β-Si3N4(0001) with mixed NH2 (6.0 per nm²) and NH (6.0 per nm²) termination, reaction N-SiCl3* + N2H4 → N-SiCl2(NHNH2)* + HCl (co-reactant's ligand exchange; following N-H* + SiCl4 → N-SiCl3* + HCl; the grafted Si is bonded to one NH of the surface), 1.50 nm² cell; rev-vdW-DF2//r²SCAN+rVV10 (remark: not checked against measurements; other bonds change too); reaction energy after desorption of the gaseous product, relative to the separated reactants: 0.31 eV; product-complex energy relative to the separated reactants (products adsorbed, not yet desorbed): -0.76 eV; desorption energy E_des (gaseous product): 1.07 eV